| Formula | Symmetry | System | Functional | Remark | Result |
|---|---|---|---|---|---|
| TaCrIr6 | P4/mmm | - | PBEsol | - | frequency of the lowest Γ-point optical mode (negative values denote imaginary frequencies) 117.8 cm^-1 |
| ordered Ba0.5Sr0.5In2O4 | P-31m, No. 162 | - | PBEsol | - | frequency of the lowest Γ-point optical mode (negative values denote imaginary frequencies) -155.4 cm^-1 |
| AgCuZnSiTe4 | I-4 | - | PBEsol | - | frequency of the lowest Γ-point optical mode (negative values denote imaginary frequencies) 38.79 cm^-1 |
| ordered Ir3In0.5Al0.5 | P4/mmm, No. 123 | - | MACE-MPA-0 (machine-learned potential) | - | frequency of the lowest Γ-point optical mode (negative values denote imaginary frequencies) 67.91 cm^-1 |
| IrCoSi | P4/nmm | - | SevenNet-l3i5 (machine-learned potential) | - | frequency of the lowest Γ-point optical mode (negative values denote imaginary frequencies) 73.54 cm^-1 |
| Ir2Ga2Sn | P-3m1, No. 164 | - | PET-OMat-S (machine-learned potential) | - | frequency of the lowest Γ-point optical mode (negative values denote imaginary frequencies) 79.79 cm^-1 |
| ordered Cd0.5Zn0.5Te | R3m, No. 160 | -3% biaxial strain parallel to (0001), zero out-of-plane strain | optB88-vdW | - | frequency of the lowest Γ-point optical mode (negative values denote imaginary frequencies) 27.52 cm^-1 |
| Mg2GeTe4 | I-42m, No. 121 | - | SevenNet-l3i5+D3(BJ) (machine-learned potential) | doubtful: it relaxed to a cell whose proportions differ from the given one's by over 8% | frequency of the lowest Γ-point optical mode (negative values denote imaginary frequencies) 55.44 cm^-1 |
| Ba2TlPCl2 | P-6m2 | - | LDA | - | frequency of the lowest Γ-point optical mode (negative values denote imaginary frequencies) 31.50 cm^-1 |
| AgF2H | R-3m, No. 166 | - | PBEsol | - | frequency of the lowest Γ-point optical mode (negative values denote imaginary frequencies) 108.1 cm^-1; average ε∞ 2.477; n∞ (orientational average) 1.574 |
| C3H6N8 | P-1, No. 2 | - | PET-OMAD-S+D3(BJ) (machine-learned potential) | - | frequency of the lowest Γ-point optical mode (negative values denote imaginary frequencies) 65.22 cm^-1 |
| CuMoO4 | P4/nbm, No. 125 | - | PET-OMat-S (machine-learned potential) | - | frequency of the lowest Γ-point optical mode (negative values denote imaginary frequencies) -206.5 cm^-1 |